Hf6NiAlSb (P-6) | r2SCAN | crystal density 11.80 g/cm3 | cohesive energy 5.90 eV per atom | electronic density of states at the Fermi level N(EF) 0.599 per eV per atom
ZrSSe on MoSSe | r2SCAN+rVV10 | binding energy per unit area 15.7 meV/Å^2 | interlayer separation 3.50 Å | interface dipole 0.0906 eV
Fm-3m SrO(100) on Fm-3m HfO2(110), fit 2 | r2SCAN+rVV10 | ideal work of separation (W_sep) 1.06 J/m^2 | closest atomic contact across the interface 2.09 Å | interface dipole -1.74 eV
NaCl(100) (Fm-3m)/Cs2S3(010) (Cmc2_1) | r2SCAN+rVV10 | ideal work of separation (W_sep) 0.247 J/m^2 | closest atomic contact across the interface 2.91 Å | interface dipole 0.881 eV
Gd2BiO2(101) (I4/mmm)/In4Sn3O12(001) (P-1) interface | r2SCAN+rVV10 with HSE06 band edges (remark: this method failed a lab check: a barrier's change between two metals on one substrate; 4f levels left out) | φBn -0.321 eV | φBp 3.10 eV
PbTi3O7(001) (P2_1/m)/C(111) (Fd-3m) stack | r2SCAN+rVV10 with HSE06 band edges | CBO (film relative to the substrate) -2.71 eV
W2B(001) (I4/mcm)/SrSnO3(010) (Pnma) interface | r2SCAN+rVV10 with HSE06 band edges (remark: this method failed a lab check: a barrier's change between two metals on one substrate) | φBn 0.188 eV | φBp 3.39 eV
MgNb4N3 (R-3m) | r2SCAN | shear modulus 117 GPa | Young's modulus E 301 GPa
GaN(11-20) (P6_3mc)/ZrO2(110) (Fm-3m) stack, coincidence cell 3 | r2SCAN+rVV10 with HSE06 band edges | VBO (film relative to the substrate) 1.57 eV | CBO (film relative to the substrate) -0.226 eV [expt.: the interface of GaN with ZrO2: valence band offset 1 eV (GaN's edge is the higher, film, ZrO2 by atomic layer deposition, XPS), conduction band offset 1.2 eV (ZrO2's edge is the higher, film, ZrO2 by atomic layer deposition, XPS)]
Ba11SnO12 (Cm) | PBEsol | computed lowest direct bandgap 1.98 eV
GaP(110) (F-43m)/ScAlN2(010) (Pmc2_1) [wurtzite (10-10)], coincidence cell 2 | r2SCAN+rVV10 | ideal work of separation (W_sep) 1.39 J/m^2 | closest atomic contact across the interface 1.79 Å | interface dipole 2.93 eV
ZnCdSe (Zn content 25%)/ZnSeTe (Te content 62.5%) interface, coherently strained to (001)-oriented Zn0.25Cd0.75Se | HSE06 with spin–orbit coupling | CBO (second layer relative to the first layer) 0.879 eV | VBO (first layer relative to the second layer) -0.632 eV | computed bandgap of the first layer 1.54 eV | computed bandgap of the second layer 1.78 eV
TiTc(100) (Pm-3m)/GeTe(100) (Fm-3m) interface | r2SCAN+rVV10 with HSE06 band edges (remark: this method failed a lab check: a barrier's change between two metals on one substrate) | φBn -0.134 eV | φBp 0.416 eV
ZnS(0001)A (P6_3mc) [4H polytype]/AgScSe2(10-10) (P-3m1) | r2SCAN+rVV10 | ideal work of separation (W_sep) 1.13 J/m^2 | closest atomic contact across the interface 2.39 Å | interface dipole -0.995 eV
YB4(100) (P4/mbm)/MnIr(110) (P4/mmm) | r2SCAN+rVV10 | ideal work of separation (W_sep) 3.18 J/m^2 | closest atomic contact across the interface 2.34 Å | contact potential difference -0.982 eV
ZrC(100) (Fm-3m)/PdTe(10-11) (P6_3/mmc), coincidence cell 3 | r2SCAN+rVV10 | ideal work of separation (W_sep) 1.90 J/m^2 | closest atomic contact across the interface 2.05 Å | contact potential difference -0.825 eV
KBr(100) (Fm-3m)/Na3OCl(100) (Pm-3m) | r2SCAN+rVV10 | ideal work of separation (W_sep) 0.726 J/m^2 | closest atomic contact across the interface 2.59 Å | interface dipole -0.707 eV
CdS(11-20) (P6_3mc)/Sc2O3(100) (Ia-3) stack | r2SCAN+rVV10 with HSE06 band edges | VBO (film relative to the substrate) 1.16 eV | CBO (film relative to the substrate) -2.33 eV
Pm-3m NbRh3(111) on P-3m1 Mg3Sb2(0001), fit 2 | r2SCAN+rVV10 with HSE06 band edges (remark: this method failed a lab check: a barrier's change between two metals on one substrate) | φBn -0.400 eV | φBp 0.918 eV
Pr3Ir7Ga2 (R-3m) | r2SCAN (remark: 4f moments left out) | magnetic moment per atom 0.00 Bohr magnetons per atom
NaTaO3/AgTaO3 interface, coherently strained to (001)-oriented CaTiO3 | a dielectric-dependent hybrid with spin–orbit coupling | VBO (first layer relative to the second layer) -1.24 eV | computed bandgap of the first layer 4.49 eV | computed bandgap of the second layer 2.93 eV
Pt(111) (Fm-3m)/KCl(100) (Fm-3m), coincidence cell 2 | r2SCAN+rVV10 | closest atomic contact across the interface 2.46 Å | interface dipole 1.75 eV
CoSn2(101) (I4/mcm)/Ba2BiSbO6(10-14) (R-3) | r2SCAN+rVV10 (remark: this method failed a lab check: work of separation) | ideal work of separation (W_sep) 0.833 J/m^2
MgS(100) (Fm-3m)/C(100) (Fd-3m) stack | r2SCAN+rVV10 with HSE06 band edges | VBO (film relative to the substrate) -2.91 eV | CBO (film relative to the substrate) -4.38 eV
SrF2(111) (Fm-3m)/Y2Si2O7(110) (C2/m) stack | r2SCAN+rVV10 with HSE06 band edges | VBO (film relative to the substrate) -2.51 eV | CBO (film relative to the substrate) -0.0549 eV
RhSi(110) (P2_13)/SnO2(110) (P4_2/mnm), coincidence cell 4 | r2SCAN+rVV10 | closest atomic contact across the interface 1.69 Å | interface dipole -1.02 eV
Fm-3m MgO(100) on P3121 BaZnO2(10-12), fit 2 | r2SCAN+rVV10 | ideal work of separation (W_sep) 0.940 J/m^2 | closest atomic contact across the interface 2.01 Å | interface dipole 0.448 eV
CaSnO3/AgNbO3 on Y0.5Bi0.5ScO3(001) | a dielectric-dependent hybrid with spin–orbit coupling | VBO (first layer relative to the second layer) -1.50 eV | computed bandgap of the first layer 4.85 eV | computed bandgap of the second layer 2.25 eV
Mg2SiO4(100) (Pnma)/Cu2ZnSiS4(010) (Pmn2_1) stack, coincidence cell 2 | r2SCAN+rVV10 with HSE06 band edges | VBO (film relative to the substrate) -1.32 eV | CBO (film relative to the substrate) 2.76 eV
VB2(10-12) (P6/mmm)/Li3Sb(110) (Fm-3m), coincidence cell 2 | r2SCAN+rVV10 (remark: this method failed a lab check: work of separation) | ideal work of separation (W_sep) 1.72 J/m^2
NiTe2(0001) (P-3m1)/CuAlTe2(110) (I-42d) interface | r2SCAN+rVV10 with HSE06 band edges (remark: this method failed a lab check: a barrier's change between two metals on one substrate) | φBn 1.52 eV | φBp 0.586 eV
MgF2(100) (P4_2/mnm)/SrN2O6(110) (Pa-3) | r2SCAN+rVV10 | ideal work of separation (W_sep) 0.583 J/m^2 | closest atomic contact across the interface 2.06 Å | interface dipole 0.443 eV